DFT results

Q: What does DFT (PBEsol) give for cubic BeSe2 (space group Pa-3) (at p = 2 GPa)?
A: The H − H(Pnnm) is -37.40 meV per atom.

Q: What does SevenNet-l3i5 (machine-learned potential) give for tetragonal Ba2ScC4 (space group I4/mmm)?
A: The lowest zone-centre optic mode frequency (negative when imaginary) is -156.4 cm^-1.

Task: estimate the MACE-MPA-0 (machine-learned potential) result for tetragonal Ca4Zr3O10 (space group I4/mmm).
Answer: V/N 15 Å³/atom

Task: estimate the PET-OMAD-S (machine-learned potential) result for tetragonal Y2Cu4As5 (space group I4/mmm).
Answer: G_VRH 43.89 GPa, VRH-averaged elastic modulus E 114.1 GPa, single-crystal elastic constant C11 160.1 GPa, single-crystal elastic constant C12 58.16 GPa, single-crystal elastic constant C13 73.97 GPa and single-crystal elastic constant C33 126.1 GPa